| compound | case | method | remark | result |
|---|---|---|---|---|
| one S atom on free-standing pristine hexagonal bilayer SiO2 | at its deepest site | rev-vdW-DF2 on r²SCAN+rVV10 geometries | - | magnetic moment from the integrated net spin density 2 μB |
| Si4O5N2 on Si(001) | Si dangling bond (backed by three Si, a model of the Pb1 centre) with N in place of the Si near the interface, 1.1 Å into the Si from interface 2 | HSE06 | one site in one model | net spin magnetic moment in charge state 0 0.00 μB; shortest bond distance from the N atom, to a neighbouring Si, charge state 0 1.761 Å; net atomic charge on the N atom from IAO population analysis, charge state 0 -1.01 e |
| Se vacancy filled by CH in a freestanding 2H-WSe2 monolayer | - | HSE06 | a carrier spreads over the cell; such sites, shapes and spins missed their lab check | overall spin moment when the charge is 0 1 μB |
| oxygen vacancy near the Al2O3/Si(001) interface | Al2O3 on the top face of Si(001), site bonded to 3 Al in the amorphous Al2O3, 2.8 Å from interface 1 | HSE06 | one site in one model | net spin magnetic moment in charge state +2 0.00 μB; minimum Al–Al distance across the vacancy (q = +2) 3.25 Å |
| H interstitial near the m-HfO2(001)/a-SiO2 interface | 0.5 Å inside a-SiO2 from interface 2, coordinated by 1 O (q = +1) or 2 Hf (q = -1) | HSE06 | one site in one model; the H stays a proton, with its electrons on the stack's own atoms | net spin magnetic moment in charge state 0 1 μB; shortest bond distance from the H atom, to a neighbouring O, charge state 0 0.962 Å; net atomic charge on the H atom from IAO population analysis, charge state 0 0.40 e; Hirshfeld spin population of the most spin-polarized atom, Hf, charge state 0 0.49 μB |
| O vacancy with added H near the amorphous SiO2/amorphous InGaZnO4 interface (model 2) | 0.5 Å into the a-InGaZnO4 from interface 1 | HSE06 | one site in one model | net spin magnetic moment in charge state +1 0.00 μB; shortest bond distance from the H atom, to a neighbouring Si, charge state +1 1.481 Å; net atomic charge on the H atom from IAO population analysis, charge state +1 -0.22 e |
| an O dangling bond (backed by one Si) with added H near the interface of SiO2 on Si(001) | 4.0 Å into the amorphous SiO2 from interface 1 | HSE06 | one site in one model | net spin magnetic moment in charge state 0 0.00 μB |
| O vacancy near the interface of ZrO2 on SiO2 on Si(001) | Si(001)/a-SiO2 interface 1, upper Si face, 0.1 Å inside the SiO2, site with 2 nearest-neighbor Si | HSE06 | one site in one model | net spin magnetic moment in charge state 0 0.00 μB; minimum Si–Si distance across the vacancy (q = 0) 2.49 Å |
| O vacancy with added H near the interface of amorphous HfO2 on monolayer WSe2 | 2.0 Å into the a-HfO2 from interface 1 | HSE06+D3(BJ) | one site in one model | net spin magnetic moment in charge state +1 0.00 μB; shortest bond distance from the H atom, to a neighbouring Hf, charge state +1 2.172 Å; net atomic charge on the H atom from IAO population analysis, charge state +1 -0.37 e |
| isolated Li atom dissolved interstitially in an amorphous Si-rich SiN:H dielectric (H atomic fraction 13%) | q = +1 e, averaged over the simulation cells | r2SCAN | the glass is a bond-switching model | net spin moment at the migration saddle point 0 μB; distance between Li and the closest neighboring atom in the activated state of migration 1.84 Å; distortion energy of the amorphous matrix at the saddle point for migration 0.67 eV |
| one hydrogen atom on defect-free free-standing single-layer hexagonal BN | at its landing spot on the sheet | r²SCAN+rVV10 | - | magnetic moment from the integrated net spin density 1 μB |
| one He atom on free-standing graphene with a divacancy whose 4 rim atoms are replaced by O | in the physisorbed state | r²SCAN+rVV10 | - | magnetic moment from the integrated net spin density 0.00 μB |